First-principles data

| Compound | Space group | Method | Remark | Bulk modulus B0 [GPa] |
|---|---|---|---|---|
| orthorhombic Sr4AuHg3 | Pmm2, orthorhombic | PBEsol | doubtful: it relaxed to a cell whose proportions differ from the given one's by over 8% | 32 |